Simulation summary

Calculations on the gas-phase dissociative electron attachment e⁻ + Hf(EtCp) → Hf + EtCp⁻ with CCSD(T)//ωB97X-D3(BJ) (remark: not checked against measurements; spin-contaminated; an atom's spin-orbit lowering may be too small) yield an E<sub>th</sub> (thermochemical, 0 K) of 2.62 eV.
With LDA, we obtain for Sc-doped polar orthorhombic Hf<sub>0.5</sub>Zr<sub>0.5</sub>O<sub>2</sub> (Pca2₁) with Sc on 12.5% of cation sites and charge-compensating vacancies on 3.12% of O sites (film orientation (111), biaxial strain 0%, one Hf<sub>14</sub>Zr<sub>14</sub>Sc<sub>4</sub>O<sub>62</sub> SQS, switching path: uniform, via tetragonal) (remark: not checked against measurements) a ΔE<sub>sw</sub> (switching barrier) of 19.1 meV per formula unit, an energy of the switched state referenced to the as-built state, dopants staying on the same sites of 8.9 meV per formula unit and a P<sub>s</sub> along c (ΔP/2) of 41.5 μC cm⁻².
Calculations on the reaction 8 Ti(CH3)Cl3(g) + SiCl4(g) + 4 H2(g) → TiSi(s) + 7 TiCl4(g) + 8 CH4(g) with RPBE//rev-vdW-DF2 (remark: this method missed its lab check, putting depositions too far uphill) yield a reaction energy (electronic) of -8.84 eV, a free energy change of the reaction at 200 °C, 1 bar of each gas of -8.36 eV, a free energy change of the reaction at 300 °C, 1 bar of each gas of -8.41 eV and a free energy change of the reaction at 400 °C, 1 bar of each gas of -8.44 eV.
With a collision-limit estimate on PBE0-D3(BJ) with Lindemann falloff, we obtain for the gas-phase reaction CH2CCHCHCHCCH → CH2CCCHCHCCH + H (remark: not checked against measurements) a lg(k<sub>upper</sub> / s⁻¹) at 300 °C, 100 Pa of N<sub>2</sub> of -13.8.